{"compound": "H transfer from adsorbed CH2CH to the Si/Ti-terminated C54-TiSi2(131) surface (unit cell with a < b < c) to give C2H2* and H*", "method": "rev-vdW-DF2", "remark": "this method missed its lab check", "activation energy (Ea) relative to the adsorbed reactant state [eV]": 0.69}